polar orthorhombic (Pca21) ZrO2 with Sr on 3.12% of the cation sites and compensating vacancies on 1.56% of the O sites, (001) film at 0% biaxial strain, one quasi-random Zr31SrO63 cell, single domain, axis 1 the long one and 3 along the polarization as counted from fluorite / DFT-r2SCAN (remark: not checked against measurements) / piezoelectric constant e33 -1.40 C/m² / piezoelectric constant e31 -1.74 C/m² / piezoelectric constant e32 -1.94 C/m² / piezoelectric constant e15 -0.30 C/m² / piezoelectric constant e24 0.65 C/m²
polar o-ZrO₂ with 6.25% of the cations replaced by In and 1.56% of the O sites left vacant as compensation, Zr₃₀In₂O₆₃ SQS (one configuration), (111) film, in-plane strain -2% biaxial, single domain, long axis labelled 1, polarization axis labelled 3 with its sense taken from the fluorite parent / DFT-PBEsol (remark: not checked against measurements) / piezoelectric constant e33 -1.80 C/m² / piezoelectric constant e31 -1.03 C/m² / piezoelectric constant e32 -1.70 C/m² / piezoelectric constant e15 -0.06 C/m² / piezoelectric constant e24 0.80 C/m²
w-GaN:Lu with Lu at 16.7% of cation sites, (0001) film, equibiaxial strain +2%, one SQS realization (Ga₄₀Lu₈N₄₈), single polarization domain / r²SCAN+rVV10 (remark: not checked against measurements) / piezoelectric constant e33 1.71 C/m² / piezoelectric constant e31 -0.40 C/m² / piezoelectric constant e15 -0.19 C/m² / piezoelectric constant e31,f of a clamped film -1.10 C/m²
AlN (wurtzite), Mg content 8.33% and Ta content 4.17% of cation sites, fully relaxed, single Al₄₂Mg₄Ta₂N₄₈ SQS, single domain / DFT (LDA) (remark: not checked against measurements) / piezoelectric constant e33 1.87 C/m² / piezoelectric constant e31 -0.66 C/m² / piezoelectric constant e15 -0.34 C/m² / piezoelectric constant e31,f of a clamped film -1.37 C/m²
polar orthorhombic (Pca21) ZrO2 with Y on 6.25% of the cation sites, Ge on 3.12% of the cation sites and compensating vacancies on 1.56% of the O sites, stress-free, one quasi-random Zr29Y2GeO63 cell, single domain, axis 1 the long one and 3 along the polarization as counted from fluorite / DFT-r2SCAN (remark: not checked against measurements; functionals disagree widely) / piezoelectric constant e33 -0.89 C/m²
wurtzite Al0.67Sc0.33N with Lu on 16.7% of the cation sites, stress-free, one quasi-random Al24Sc16Lu8N48 cell, single domain / DFT-PBEsol (remark: not checked against measurements) / piezoelectric constant e33 3.48 C/m² / piezoelectric constant e31 -0.89 C/m² / piezoelectric constant e15 -0.17 C/m² / piezoelectric constant e31,f of a clamped film -4.38 C/m²
w-Al₀.₆₇Sc₀.₃₃N:B with B at 4.17% of cation sites, fully relaxed, single Al₃₀Sc₁₆B₂N₄₈ SQS, single domain / r²SCAN+rVV10 (remark: not checked against measurements) / piezoelectric constant e33 2.83 C/m² / piezoelectric constant e31 -0.77 C/m² / piezoelectric constant e15 -0.23 C/m² / piezoelectric constant e31,f of a clamped film -2.60 C/m²
polar o-ZrO₂ with 3.12% of the cations replaced by Ba and 1.56% of the O sites left vacant as compensation, Zr₃₁BaO₆₃ SQS (one configuration), (111) film, in-plane strain -2% biaxial, single domain, long axis labelled 1, polarization axis labelled 3 with its sense taken from the fluorite parent / r²SCAN+rVV10 (remark: not checked against measurements) / piezoelectric constant e33 -2.35 C/m² / piezoelectric constant e31 -1.34 C/m² / piezoelectric constant e32 -2.33 C/m² / piezoelectric constant e15 -0.17 C/m² / piezoelectric constant e24 0.67 C/m²